{"formula": "monoclinic HfO2", "sg": "P21/c, No. 14", "case": "F-Lu pair (F_O–Lu_Hf), charge +1, spin 1/2, on the O site with 3 Hf at a mean 2.08 Å, about C1 symmetry, nucleus: Lu with 6 O at 2.14 to 2.38 Å and 1 F at 2.22 Å, part of the defect, 2.38 Å from the atom with the most spin", "xc": "HSE06", "net spin on the atom (in its Voronoi cell) [electrons]": 0.003, "net s spin on the atom (in its PAW sphere) [electrons]": -0.001, "net p spin on the atom (in its PAW sphere) [electrons]": 0.001, "net d spin on the atom (in its PAW sphere) [electrons]": -0.001, "net f spin on the atom (in its PAW sphere) [electrons]": 0.004}
{"formula": "ordered Hf0.5Zr0.5O2", "sg": "Pc, No. 7", "case": "Ag on the Hf site, polar orthorhombic phase, Hf and Zr in alternate (001) planes, charge 0, spin 1/2, about C1 symmetry, nucleus: Ag with 5 O at 1.99 to 2.53 Å, part of the defect, 2.53 Å from the atom with the most spin", "xc": "PBEsol on HSE06 geometries", "net spin on the atom (in its Voronoi cell) [electrons]": 0.080}
{"formula": "c-Si", "case": "Au-Fe pair (Au_Si–Fe_i), charge -1, spin 2, about Cs symmetry, nucleus: Si with 4 Si at 2.33 to 2.43 Å and 1 Fe at 2.41 Å, 2.41 Å from the atom with the most spin, mean of 2 alike", "xc": "PBEsol on HSE06 geometries", "remark": "the ground state is unsure; another electronic state than HSE06's; not a gapped ground state in this method", "net spin on the atom (in its Voronoi cell) [electrons]": 0.089}
{"formula": "cubic diamond (C)", "case": "Mg-Sn pair (Mg_C–Sn_C), charge -1, spin 1/2, about C1 symmetry, nucleus: Sn with 6 C at 1.99 to 2.31 Å and 1 Mg at 2.30 Å, part of the defect, 3.47 Å from the atom with the most spin", "xc": "r2SCAN on HSE06 geometries", "net spin on the atom (in its Voronoi cell) [electrons]": 0.005}
{"formula": "4H-SiC", "sg": "P63mc", "case": "F on C's site next to P on C's site, 4H polytype, charge +1, spin 1/2, on the quasi-cubic site of C and the quasi-cubic site of C, about C1 symmetry, nucleus: Si with 2 C at 1.86 to 1.89 Å, 1 P at 2.24 Å and 1 Si at 2.48 Å, 3.19 Å from the atom with the most spin", "xc": "PBEsol on HSE06 geometries", "net spin on the atom (in its Voronoi cell) [electrons]": 0.080}
{"formula": "zircon-type HfSiO4", "case": "Ti-vacancy pair (Ti_Hf–V_O), charge +1, spin 1/2, about Cs symmetry, nucleus: Hf with 8 O at 2.11 to 2.27 Å, 3.62 Å from the atom with the most spin", "xc": "DD-PBE0 on HSE06 geometries", "net spin on the atom (in its Voronoi cell) [electrons]": 0.002}
{"formula": "3C-GaP", "case": "Au on the Ga site, charge -1, spin 1/2, about Cs symmetry, nucleus: Ga with 4 P at 2.32 to 2.37 Å, 5.95 Å from the atom with the most spin", "xc": "PBEsol on HSE06 geometries", "net spin on the atom (in its Voronoi cell) [electrons]": 0.010}
{"formula": "monoclinic ZrO2", "case": "Nb-Si pair (Nb_Zr–Si_Zr), charge 0, spin 1/2, about C1 symmetry, nucleus: Zr with 7 O at 2.03 to 2.31 Å, 3.94 Å from the atom with the most spin", "xc": "r2SCAN on HSE06 geometries", "net spin on the atom (in its Voronoi cell) [electrons]": 0.006}
{"formula": "alpha-Al2O3", "sg": "R-3c", "case": "C on O's site next to C on O's site, charge +1, spin 1/2, about C1 symmetry, nucleus: Al with 5 O at 1.86 to 1.97 Å and 1 C at 2.04 Å, 2.78 Å from the atom with the most spin", "xc": "HSE06", "net spin on the atom (in its Voronoi cell) [electrons]": 0.046, "net s spin on the atom (in its PAW sphere) [electrons]": 0.012, "net p spin on the atom (in its PAW sphere) [electrons]": 0.016, "net d spin on the atom (in its PAW sphere) [electrons]": 0.006}
{"formula": "ZrSiO4", "sg": "I41/amd, No. 141", "case": "F-vacancy pair (F_O–V_O), charge 0, spin 1/2, about Cs symmetry, nucleus: Zr with 7 O at 2.08 to 2.29 Å and 1 F at 2.09 Å, 4.37 Å from the atom with the most spin", "xc": "r2SCAN on HSE06 geometries", "remark": "this charge is never the stable one", "net spin on the atom (in its Voronoi cell) [electrons]": 0.007}
{"formula": "monoclinic Ga2O3", "case": "Sn-Zn pair (Sn_Ga–Zn_Ga), charge +1, spin 1/2, on the Ga site with 4 O at a mean 1.84 Å and the Ga site with 6 O at a mean 2.00 Å, about Cs symmetry, nucleus: Ga with 6 O at 1.88 to 2.10 Å, 4.36 Å from the atom with the most spin, mean of 2 alike", "xc": "PBEsol on HSE06 geometries", "net spin on the atom (in its Voronoi cell) [electrons]": 0.000}
{"formula": "wurtzite AlN", "sg": "P63mc, No. 186", "case": "O-Si pair (O_N–Si_Al), charge +1, spin 1/2, about Cs symmetry, nucleus: Si with 3 N at 1.78 Å, part of the defect and with the most spin", "xc": "PBEsol on HSE06 geometries", "remark": "this charge is never the stable one", "net spin on the atom (in its Voronoi cell) [electrons]": 0.458}